Q: What does DFT-r2SCAN give for a nanosheet of W3S5Se (+0.75% uniaxial strain along a shortest lattice vector)?
A: The lattice constant a is 3.229 Å, the lattice constant b is 16.61 Å, the mean distance to the nearest neighbour is 2.420 Å, the height between the outermost atoms is 3.290 Å, the shortest distance from S to its first shell of neighbours is 2.401 Å and the longest distance from S to its first shell of neighbours is 2.420 Å.

Task: estimate the DFT-PBE result for Al2FeTa3C in Fd-3m.
Answer: lattice constant a 11.59 Å

As measured, HfN (Fm-3m) has a = 4.518 Å (fcc) and a density of 14 g/cm³ (theoretical density).
Q: What does DFT-PBE give for delta-HfN?
A: The lattice constant a is 4.535 Å, the density is 13.71 g/cm³, the mean distance to the nearest neighbour is 2.267 Å, the shortest distance from N to its first shell of neighbours is 2.267 Å and the longest distance from N to its first shell of neighbours is 2.267 Å.

Q: What does DFT-PBEsol give for ZrTi3Mo4Si8 in C2 (-1.5% uniaxial strain along [100])?
A: The lattice constant a is 5.823 Å, the lattice constant b is 10.34 Å, the lattice constant c is 8.441 Å, the density is 5.873 g/cm³, the mean distance to the nearest neighbour is 2.564 Å and the shortest distance from Mo to its first shell of neighbours is 2.533 Å.

In the lab, Hf0.5Ti0.5O2 (Pbcn) shows a density of 7.21 g/cm³.
Task: estimate the DFT-PBE result for ordered Hf0.5Ti0.5O2 in P21/m.
Answer: lattice constant a 5.330 Å, lattice constant b 3.415 Å, lattice constant c 7.443 Å, density 7.327 g/cm³, mean distance to the nearest neighbour 1.985 Å and β of the conventional cell 103.7 °

Q: What does DFT-PBE give for SnSi2Ge3 in I-4m2?
A: The lattice constant a is 4.088 Å, the lattice constant c is 17.48 Å, the density is 4.466 g/cm³ and the mean distance to the nearest neighbour is 2.481 Å.

Q: What does DFT-PBEsol give for Pd2CoFe9 in P4/mmm?
A: The lattice constant a is 3.996 Å, the lattice constant c is 8.972 Å, the density is 8.976 g/cm³, the mean distance to the nearest neighbour is 2.474 Å, the shortest distance from Pd to its first shell of neighbours is 2.517 Å and the longest distance from Pd to its first shell of neighbours is 3.155 Å.

Task: estimate the DFT-PBEsol result for AlInYN3 in I4mm.
Answer: lattice constant a 3.297 Å, lattice constant c 13.30 Å, density 6.266 g/cm³ and mean distance to the nearest neighbour 2.091 Å

Q: What does DFT-PBEsol give for HfZr2GeO8 in I-4 (-1% biaxial strain in the (001) plane)?
A: The lattice constant a is 4.942 Å, the lattice constant c is 10.48 Å, the density is 7.282 g/cm³, the mean distance to the nearest neighbour is 1.934 Å, the shortest distance from Zr to its first shell of neighbours is 2.027 Å and the longest distance from Zr to its first shell of neighbours is 2.206 Å.

Q: What does DFT (LDA) give for ordered Si0.5Sn0.5 in R-3m?
A: The lattice constant a is 4.212 Å, the lattice constant c is 20.55 Å, the density is 4.633 g/cm³ and the mean distance to the nearest neighbour is 2.456 Å.

Task: estimate the DFT-r2SCAN result for WTiNb2O8 in Cm (-0.75% uniaxial strain along [001]).
Answer: lattice constant a 12.51 Å, lattice constant b 3.992 Å, lattice constant c 6.328 Å, density 5.989 g/cm³, mean distance to the nearest neighbour 1.914 Å and shortest distance from Ti to its first shell of neighbours 1.823 Å

Task: estimate the PBE+D3(BJ) result for SrK4Se2F2 in P4/mmm (-1.2% uniaxial strain along [001]).
Answer: lattice constant a 4.703 Å, lattice constant c 14.45 Å, density 2.285 g/cm³, mean distance to the nearest neighbour 2.764 Å, shortest distance from K to its first shell of neighbours 2.514 Å and longest distance from K to its first shell of neighbours 2.514 Å

Experiment gives GeSb2Te4 (stable, layered, R-3m) at ambient pressure a density of 6.467 g/cm³ (calculated from lattice parameters).
Q: What does DFT-PBEsol give for GeSb2Te4 in I-4m2 (at 1 GPa)?
A: The lattice constant a is 5.978 Å, the lattice constant c is 11.77 Å, the density is 6.524 g/cm³, the mean distance to the nearest neighbour is 2.945 Å and the mean distance from the Te site to its first shell of neighbours is 2.985 Å.

Q: What does DFT-PBE give for ordered Sn0.5Si0.5O2 in P63 (at 12 GPa)?
A: The lattice constant a is 4.890 Å, the lattice constant c is 9.182 Å, the density is 3.682 g/cm³, the mean distance to the nearest neighbour is 1.651 Å and the mean distance from the Sn site to its 4 nearest neighbours is 1.917 Å.

Task: estimate the DFT-PBEsol result for AgCu2Sn in F-43m.
Answer: lattice constant a 6.275 Å, density 9.507 g/cm³ and mean distance to the nearest neighbour 2.717 Å

Q: What does DFT-PBEsol give for ordered AlSb0.75P0.25 in P-43m (+1% uniaxial strain along [111])?
A: The lattice constant a is 6.000 Å, the density is 3.877 g/cm³, the mean distance to the nearest neighbour is 2.521 Å, the shortest distance from Al to its first shell of neighbours is 2.441 Å, the longest distance from Al to its first shell of neighbours is 2.662 Å and the mean transverse strain is -0.220 %.

In experiments on unstrained Zn2Ti (MgZn2 type (C14), P63/mmc), a = 5.064, c = 8.21 Å (X-ray diffraction).
Q: What does DFT-PBE give for Zn2Ti in P63/mmc (-0.5% uniaxial strain along [11-20])?
A: The lattice constant a is 5.074 Å, the lattice constant c is 8.175 Å, the density is 6.530 g/cm³, the mean distance to the nearest neighbour is 2.628 Å, the shortest distance from Zn to its first shell of neighbours is 2.448 Å and the longest distance from Zn to its first shell of neighbours is 2.953 Å.

Q: What does DFT-PBEsol give for SnGe2Si3N8 in Pm?
A: The lattice constant a is 7.891 Å, the lattice constant b is 3.048 Å, the lattice constant c is 7.984 Å, the density is 4.562 g/cm³, the mean distance to the nearest neighbour is 1.787 Å and the β of the conventional cell is 119.3 °.

Task: estimate the DFT-PBE result for ordered HfSn0.5Si0.5O4 in I-4m2 (+1.2% uniaxial strain along [110]).
Answer: lattice constant a 6.788 Å, lattice constant c 6.412 Å, density 7.103 g/cm³, mean distance to the nearest neighbour 1.855 Å, shortest distance from Si to its first shell of neighbours 1.659 Å and longest distance from Si to its first shell of neighbours 1.659 Å

Q: What does DFT-PBEsol give for Fe2Co in Fmmm?
A: The lattice constant a is 2.789 Å, the lattice constant b is 3.967 Å, the lattice constant c is 11.87 Å, the density is 8.627 g/cm³, the mean distance to the nearest neighbour is 2.413 Å and the shortest distance from Co to its first shell of neighbours is 2.413 Å.

Q: What does PBE+D3(BJ) give for MoTeSe in R3m (+2% biaxial strain in the (0001) plane)?
A: The lattice constant a is 3.456 Å, the lattice constant c is 19.33 Å, the density is 7.537 g/cm³, the mean distance to the nearest neighbour is 2.607 Å, the shortest distance from Se to its first shell of neighbours is 2.552 Å and the longest distance from Se to its first shell of neighbours is 2.552 Å.

Task: estimate the DFT-PBE result for AlIn3Fe6Pr in R-3c.
Answer: lattice constant a 7.798 Å and lattice constant c 23.32 Å

Task: estimate the DFT-PBEsol result for CuPt-ordered InGaSb2 in R3m.
Answer: lattice constant a 4.465 Å, lattice constant c 21.94 Å, density 5.628 g/cm³, mean distance to the nearest neighbour 2.693 Å, shortest distance from Sb to its first shell of neighbours 2.646 Å and longest distance from Sb to its first shell of neighbours 2.818 Å

Q: What does DFT-PBE give for TiMo3N2 in Imm2 (-1% biaxial strain in the (001) plane)?
A: The lattice constant a is 4.203 Å, the lattice constant b is 4.220 Å, the lattice constant c is 8.044 Å, the density is 8.467 g/cm³, the mean distance to the nearest neighbour is 2.096 Å and the shortest distance from Mo to its first shell of neighbours is 2.102 Å.

Task: estimate the DFT-PBE result for VWNb2O8 in C2/m (remark: not the ground state).
Answer: lattice constant a 9.714 Å, lattice constant b 5.857 Å, lattice constant c 4.841 Å, density 6.616 g/cm³, mean distance to the nearest neighbour 1.991 Å and β of the conventional cell 90.41 °

Task: estimate the DFT-PBE result for ordered Cd0.5Zn0.5S0.5Se0.5 in P3m1 (+0.5% biaxial strain in the (0001) plane).
Answer: lattice constant a 4.140 Å, lattice constant c 6.736 Å, density 4.796 g/cm³, mean distance to the nearest neighbour 2.446 Å, shortest distance from Cd to its first shell of neighbours 2.555 Å and longest distance from Cd to its first shell of neighbours 2.680 Å

Task: estimate the rev-vdW-DF2 result for VSeTe in P-6m2.
Answer: lattice constant a 3.444 Å, lattice constant c 13.06 Å, density 6.374 g/cm³, mean distance to the nearest neighbour 2.600 Å, shortest distance from Se to its first shell of neighbours 2.524 Å and longest distance from Se to its first shell of neighbours 2.524 Å

Q: What does PBE+D3(BJ) give for AsTaF8 in Cmmm (at 1.5 GPa)?
A: The lattice constant a is 5.789 Å, the lattice constant b is 7.164 Å, the lattice constant c is 6.770 Å, the density is 4.824 g/cm³, the mean distance to the nearest neighbour is 1.905 Å and the shortest distance from Ta to its first shell of neighbours is 1.889 Å.

Task: estimate the DFT-PBEsol result for Bi4SeS5 in P21/m.
Answer: lattice constant a 10.99 Å, lattice constant b 3.986 Å, lattice constant c 11.30 Å, density 7.211 g/cm³, mean distance to the nearest neighbour 2.688 Å and β of the conventional cell 90.45 °

Q: What does DFT-r2SCAN give for V3Ti4N7 in C2/m (-1% uniaxial strain along [100])?
A: The lattice constant a is 9.655 Å, the lattice constant b is 2.957 Å, the lattice constant c is 8.997 Å, the density is 5.743 g/cm³, the mean distance to the nearest neighbour is 2.054 Å and the shortest distance from N to its first shell of neighbours is 2.018 Å.

Task: estimate the DFT-PBEsol result for ordered Ni3Ga0.5Al0.5 in P4/mmm (+3% biaxial strain in the (001) plane).
Answer: lattice constant a 3.629 Å, lattice constant c 6.765 Å, density 8.367 g/cm³, mean distance to the nearest neighbour 2.480 Å, shortest distance from Ga to its first shell of neighbours 2.480 Å and longest distance from Ga to its first shell of neighbours 2.566 Å

Q: What does DFT-r2SCAN give for Nb4TaZrN6 in C2/m (at 2.5 GPa)?
A: The lattice constant a is 16.25 Å, the lattice constant b is 3.125 Å, the lattice constant c is 5.420 Å, the density is 9.248 g/cm³, the mean distance to the nearest neighbour is 2.191 Å and the shortest distance from Nb to its first shell of neighbours is 2.171 Å.